{"formula": "ordered Mg0.75Cd0.25Te", "sg": "P-43m", "case": "F(Te), ordered alloy, chemical potentials referenced to the elemental phases", "xc": "HSE06 hybrid DFT", "remark": "not checked against measurements", "E_form (E_F at midgap) [eV]": -2.38, "favoured charge state with the Fermi energy at the middle of the band gap [e]": 1, "defect formation energy of the +1 charge state for E_F at the valence band edge [eV]": -3.76, "defect formation energy of the -1 charge state for E_F at the valence band edge [eV]": 0.11}
{"formula": "corundum (aluminium oxide)", "case": "Zr(Al)–H(i), charge -1, spin 1/2, about C1 symmetry, nucleus: Zr with 1 H at 1.77 Å and 6 O at 2.07 to 2.22 Å, part of the defect and with the most spin", "xc": "PBEsol on HSE06 geometries", "remark": "hardly checked against measurements for such a metal; the orbital term is left out, and may be large; the isotropic part lacks core polarization", "⁹¹Zr anisotropic hyperfine coupling constant b (A∥ = a + 2b) [MHz]": 25.2}
{"formula": "hafnium orthosilicate", "sg": "I41/amd", "case": "Co(Hf), charge -1, spin 2, about C2v symmetry, nucleus: Si with 4 O at 1.63 to 1.64 Å, 3.61 Å from the atom with the most spin, mean of 2 alike", "xc": "DD-PBE0 on HSE06 geometries", "remark": "the isotropic part lacks core polarization", "²⁹Si isotropic hyperfine coupling constant [MHz]": -3.34, "A_dip(²⁹Si) (A∥ = A_iso + 2A_dip) [MHz]": -0.79}
{"formula": "polar orthorhombic (Pca21) HfO2 with La on 3.12% of the cation sites and H on 1.56% of the anion sites", "case": "zero stress, single Hf31LaO63H SQS, homogeneous polarization switching via the tetragonal phase", "xc": "r2SCAN+rVV10", "mean anion displacement relative to the cations [Å]": 0.562, "Z* of an anion averaged over its travel [e]": -1.91}
{"formula": "reaction ZrF* + H* → Zr* + HF* on Al-terminated D023-ZrAl3(110)", "xc": "optB88-vdW//rev-vdW-DF2", "remark": "the same calculation in rev-vdW-DF2 missed its lab check; the saddle is only one stage's, and another may be higher; DFT didn't follow the whole path", "transition-state energy relative to the separately adsorbed reactants [eV]": 2.69}
{"formula": "Co/Pt(111) (single adatom, 1.5% biaxial tensile strain)", "xc": "RPBE", "remark": "not checked against measurements", "hopping diffusion barrier E_hop along the lowest-barrier direction [eV]": 0.221}
{"formula": "ordered Hf0.5Zr0.5O2", "sg": "Pc", "case": "La(Zr)–H(i), C1-symmetric defect in the 0 charge state, polar orthorhombic host with alternating hafnium and zirconium (001) planes", "xc": "PBEsol at r2SCAN's lattice", "hydrogen–oxygen bond distance in the defect center [Å]": 0.991, "d(H···O) from the defect H to the closest acceptor it faces [Å]": 1.85}
{"formula": "reaction Ti(C6H6)2(g) + SiH3CH3(g) → TiSi(s) + 19/9 C6H6(g) + 2 H2(g) + 1/3 CH4(g)", "xc": "RPBE//rev-vdW-DF2", "remark": "this method missed its lab check, putting depositions too far uphill", "reaction energy from total electronic energies [eV]": -1.48, "reaction free energy ΔG(T = 200 °C, p_i = 1 bar for each gas) [eV]": -2.90, "reaction free energy ΔG(T = 300 °C, p_i = 1 bar for each gas) [eV]": -3.16, "reaction free energy ΔG(T = 400 °C, p_i = 1 bar for each gas) [eV]": -3.43}
{"formula": "HfCp(NMe2)3 adsorbed on hydroxylated wurtzite ZnO(0001), with 5.6 bridging OH per nm²", "case": "coverage 0.92 per nm², intact", "xc": "r2SCAN+rVV10", "remark": "partly dissociated, with a bond stretched by over 18%; the slab has an unscreened polarization field; a bond of the surface opens", "shortest bond from adsorbate Hf to surface O [Å]": 2.17, "shortest bond from adsorbate N to surface Zn [Å]": 2.02, "largest-magnitude change in Hf-C bond length on adsorption (signed) [Å]": 1.461, "largest-magnitude change in Hf-N bond length on adsorption (signed) [Å]": 0.260, "largest C-C bond length change, adsorbed minus free molecule [Å]": -0.029}
{"formula": "niobium(IV) carbide", "sg": "Fm-3m", "case": "Ni(Nb)", "xc": "r2SCAN meta-GGA", "Bader charge on Ni [e]": 0.52, "magnetic moment on the Ni atom [μ_B]": 0, "relaxation volume [Å^3]": -1.0, "nearest Ni–C separation [Å]": 1.97}
{"formula": "W segregant at the N-terminated Cu(111)/TiN(111) coincidence interface", "case": "1 solute per 0.66 nm², 4:3 surface unit cell match, twist angle 30°, TiN strain -2.4% and -2.4%", "xc": "DFT (PBEsol)", "remark": "not checked against measurements; an idealized interface, with no sites tried inside the TiN; the two sides sheared, so it depends on the coverage", "min E_seg vs. substitutional solute in bulk Cu (E_seg < 0: segregation favored) [eV]": -2.00}
{"formula": "boron arsenide", "sg": "F-43m", "case": "stretched along [111] with all other stress components relaxed to a constant 8 GPa hydrostatic pressure, stress and strain in excess of their hydrostatic values", "xc": "RPBE", "true axial stress σ_t under 1% tensile strain [GPa]": 3.48, "true axial stress σ_t under 2.5% tensile strain [GPa]": 8.43, "true axial stress σ_t under 5% tensile strain [GPa]": 15.9, "true axial stress σ_t under 7.5% tensile strain [GPa]": 22.2, "true axial stress σ_t under 10% tensile strain [GPa]": 27.4, "true axial stress σ_t under 12.5% tensile strain [GPa]": 31.2}
{"formula": "hafnium dioxide", "sg": "Pca21", "case": "O(i)–O(i), charge +1, spin 1/2, about C1 symmetry, nucleus: O with 1 O at 1.32 Å and 2 Hf at 2.15 to 2.18 Å, part of the defect and with the most spin", "xc": "HSE06 hybrid DFT", "remark": "this charge is never the stable one; the electron may be partly the host's own", "¹⁷O isotropic hyperfine coupling constant [MHz]": -48.3, "anisotropic ¹⁷O hyperfine coupling constant b (A∥ = a + 2b) [MHz]": -94.7, "net unpaired spin inside the atomic Voronoi polyhedron [electrons]": 0.521, "PAW-sphere s spin population of the atom [electrons]": 0.009, "N_p↑ − N_p↓ in the atom's PAW sphere [electrons]": 0.453}
{"formula": "abstraction reaction Cu(iPr-amd) + O -> Cu(CH3CH(CH3)NC(CH3)NC(CH3)CH3) + OH (gas phase)", "case": "iPr-amd: N,N'-diisopropylacetamidinate", "xc": "PW6B95-D3(BJ)//ωB97X-D3(BJ)", "remark": "the same calculation in ωB97M-V missed its lab check on transition metals' reaction enthalpies", "ΔH_r(T = 298 K) [kJ/mol]": -100.2}
{"formula": "reactant complex (RC) for the abstraction Nb(CH3O)5(g) + NH2(g) → Nb(CH3O)4(HCHO)(g) + NH3(g)", "case": "spin multiplicity 2", "xc": "PBE0-D3(BJ)//ωB97X-D3(BJ)", "remark": "not checked against measurements", "enthalpy relative to the separated reactants at 298 K [kJ/mol]": -46.1}
{"formula": "rearranged form of bare monoclinic ZrO2(001), after replacing 0.9 O per nm² by 2 Cl each", "case": "reaction O(surface) + Cl2(g) → 2 Cl(surface) + 1/2 O2(g), 1.07 nm² cell", "xc": "HSE06//r2SCAN+rVV10", "remark": "not checked against measurements", "mean reaction energy between zero coverage and this coverage [eV]": -1.90}
{"formula": "amorphous indium zinc oxide with an atomic In:Zn ratio of 2:1", "case": "Zn atom (bonded to 4 O; 3.23 Å from the defect) at interstitial H (charge -1; as a hydroxyl; nearest metals In at 2.4 Å, In at 2.7 Å, In at 2.7 Å, In at 2.8 Å and Zn at 2.8 Å)", "xc": "LAK on r2SCAN geometries", "remark": "such values missed their lab check; a learned potential made the glass; the structure isn't a minimum in HSE06; it may ionize in a larger cell; metals trap two of the electrons, and in HSE06 such forms are almost never as stable as charge +1", "⁶⁷Zn quadrupole coupling C_Q (eQV_zz/h) [MHz]": 23.5}
{"formula": "amorphous Ga-Zn oxide (Ga:Zn = 1:5)", "case": "Ga atom (bonded to 4 O; 2.49 Å from the defect) at an O vacancy holding two H (charge +2; as one H on metal and a hydroxyl; the missing O was bonded to 4 Zn; nearest metals Zn at 1.9 Å, Zn at 2.0 Å, Zn at 2.4 Å, Zn at 2.7 Å and Zn at 3.5 Å)", "xc": "r2SCAN meta-GGA", "remark": "not checked against measurements; a learned potential made the glass; without the cell's charged background, about 0.2 eV higher per unit of positive charge; with the core hole its sign may differ", "initial-state Ga 1s core-level shift (CLS) from the mean Ga binding energy in the defect-free film [eV]": 0.33, "initial-state Ga 1s core-level binding energy shift relative to the same atom in the defect-free structure [eV]": 0.44}
{"formula": "gaseous Al(iPr)Cl2", "case": "name: dichloro(isopropyl)aluminium", "xc": "binary-encounter-Bethe (BEB) theory on G0W0 levels//ωB97X-D3(BJ)", "remark": "this method missed its lab check", "peak electron-impact total ionization cross section (TICS) [Å²]": 18.4}
{"formula": "gas-to-solid reaction forming one WSi2(s) from WF6(g) and 10 SiH3Cl(g), with 5 SiCl2(g), 3 SiF2(g) and 15 H2(g) as by-products", "xc": "CCSD(T) with measured sublimation enthalpies and rev-vdW-DF2's formation energy of the solid", "change in enthalpy on reaction, ΔH, at 298 K [eV]": 4.33}
{"formula": "Si(100)(2×1)-Cl, one Cl atop each dimer atom", "case": "etch step (*Si)2(*SiCl)SiCl + Cl(g) → (*Si)(*SiCl)SiCl2 + *Si (Cl• breaking the Si-Si back bond; doped with P; P in place of a subsurface Si, two bonds from the site), 1.18 nm² surface cell", "xc": "HSE06-D3(BJ)//r2SCAN+rVV10", "remark": "not checked against measurements; the radical is already chemically bound; without the halogen atom's spin-orbit coupling", "E_ads of the reactant prior to reaction (more negative = stronger binding) [eV]": -2.56}
{"formula": "Mg substituting for Al at the (211) twin boundary in θ-CuAl2", "case": "1.36 solute atoms per nm²", "xc": "LAK + Landauer transport", "remark": "the same calculation in r2SCAN missed its lab check on pure metals' clean boundaries; may include another fault beside the boundary; may not be converged", "Δγ_GB (specific resistance change from the clean GB) [fΩ m²]": 0.057, "areal resistance [fΩ m²]": 1.01, "mean reflection coefficient for electrons [%]": 48.4, "Landauer conductance per unit area [×10¹⁵ S/m²]": 0.4812}
{"formula": "α-quartz germanium oxide", "case": "Mg(Ge), net magnetization 0 μB (q = 0), 1 μB (q = -1), metastable geometry for q = 0", "xc": "r2SCAN meta-GGA", "remark": "it has rearranged away from the named sites; this method missed its lab check", "(−/0) defect level above the top of the valence band [eV]": 0.84, "(−/0) defect level below the bottom of the conduction band [eV]": 3.38}
{"formula": "Mo(CO)4 on (110)-oriented tetragonal MoSi2 with a mixed Mo/Si terminating layer", "xc": "r2SCAN+rVV10//rev-vdW-DF2", "remark": "the same calculation in rev-vdW-DF2 missed its lab check; a ligand is bound by another atom than usual", "E_f (vs. Mo(s), CH4(g), H2O(g), H2(g)) [eV]": 5.94}
{"formula": "Si0.5Ge0.5(100)-2×1 capped with one Cl per dimer atom", "case": "etch step Cl(g) → Cl (on the site's own Si), with the surface's Ge-Si parted (the first reaction of Cl• near the Si-Si back bond of (*Ge)(*Si)SiCl2; once the site has reacted with 1 Cl2), 1.22 nm² surface cell", "xc": "r2SCAN+rVV10", "remark": "this method missed its lab check on barriers; another bond may react more easily; includes the strain of a crowded layer; one random arrangement of the alloy; semilocal DFT tends to lower or remove radicals' barriers; the etchant has already bound at the start; the saddle may be that of another motion; without the halogen atom's spin-orbit coupling", "TS energy relative to separated reactants [eV]": -1.00}
{"formula": "the reaction C2H2* → 2 CH* on Al-terminated NiAl(100)", "xc": "harmonic transition-state theory on rev-vdW-DF2", "remark": "this method missed its lab check on barriers", "base-10 logarithm of the forward reaction rate constant in s⁻¹ at 200 °C": -6.6, "base-10 logarithm of the forward reaction rate constant in s⁻¹ at 300 °C": -3.1, "base-10 logarithm of the forward reaction rate constant in s⁻¹ at 400 °C": -0.6, "300 °C reverse rate constant per site at unit coverages, log10(k/s⁻¹)": -5.0, "log10 of the reactive sticking coefficient at 300 °C": 0.0}
{"formula": "amorphous In-Zn oxide (In:Zn = 5:1)", "case": "In atom (bonded to 6 O; 2.59 Å from the defect) at interstitial H (charge +1; as a hydroxyl; nearest metals In at 2.5 Å, In at 2.6 Å, In at 2.7 Å, In at 2.8 Å and Zn at 2.9 Å)", "xc": "r2SCAN meta-GGA", "remark": "such values missed their lab check, which had only other elements; a learned potential made the glass", "¹¹⁵In NQCC (C_Q) [MHz]": 101, "EFG asymmetry parameter η": 0.45}
{"formula": "amorphous indium gallium oxide with an atomic In:Ga ratio of 1:2", "case": "Ga atom (bonded to 4 O; 1.98 Å from the defect) at an O vacancy (charge +2; the missing O was bonded to 3 Ga; nearest metals Ga at 2.0 Å, Ga at 2.1 Å, Ga at 2.2 Å, In at 3.2 Å and Ga at 3.7 Å)", "xc": "r2SCAN meta-GGA", "remark": "not checked against measurements; a learned potential made the glass; includes a lasting rearrangement of the glass; without the cell's charged background, about 0.2 eV higher per unit of positive charge; with the core hole its sign may differ", "initial-state Ga 1s core-level shift (CLS) from the mean Ga binding energy in the defect-free film [eV]": 0.56, "initial-state Ga 1s core-level binding energy shift relative to the same atom in the defect-free structure [eV]": 0.75}
{"formula": "platinum dialuminide", "sg": "Fm-3m", "case": "vacancy-assisted cadmium migration, at an Al lattice site with a paired Al vacancy, rich limits bounded by the pure elements or by spontaneously forming vacancies, no competing compounds included", "xc": "r2SCAN meta-GGA", "remark": "this method missed its lab check; diffusion in real samples may be far faster", "Pt-rich activation energy for diffusion via equilibrium vacancies [eV]": 1.85, "Al-rich activation energy for diffusion via equilibrium vacancies [eV]": 3.30}
{"formula": "β-gallia", "case": "Li(Ga)–V(O), with the O site 3-coordinated by Ga (⟨d⟩ = 1.91 Å) and the Ga site 6-coordinated by O (⟨d⟩ = 2.00 Å), net spin moment 1 μ_B at q = -1, 0 μ_B at q = -2, q = -2 metastable", "xc": "r2SCAN meta-GGA", "remark": "one charge is never the lowest (negative U); the host also self-traps holes; from an extrapolated curve; such barriers missed their lab check, and real ones can be far lower", "classical activation energy for hole capture at charge -2, from the CC diagram [eV]": 0.24}
{"formula": "Ge(111) with a single hydrogen atom chemisorbed on each first-layer germanium atom", "case": "etch step (*Ge)GeH2F + HF(g) → *GeH + GeH2F2(g) (HF breaking the last Ge-Ge back bond), 1.25 nm² surface cell", "xc": "HSE06-D3(BJ)//r2SCAN+rVV10 with a ωB97M-V cluster correction", "remark": "not checked against measurements", "E_ads = E(surface + reactant) − E(surface) − E(reactant) [eV]": -0.37, "reaction energy from separated reactants to separated products [eV]": 0.00, "final-state energy relative to the separated reactants (products still adsorbed) [eV]": -0.16, "energy required to desorb the volatile reaction product [eV]": 0.15}
{"formula": "alpha-quartz SiO2", "sg": "P3221", "case": "interstitial Ir, charge 0, spin 1/2, about C1 symmetry, nucleus: Si with 4 O at 1.64 to 2.03 Å and 1 Ir at 2.25 Å, 2.25 Å from the atom with the most spin", "xc": "r2SCAN on HSE06 geometries", "remark": "the isotropic part lacks core polarization", "²⁹Si isotropic hyperfine coupling constant [MHz]": 31.9, "A_dip(²⁹Si) (A∥ = A_iso + 2A_dip) [MHz]": 0.75}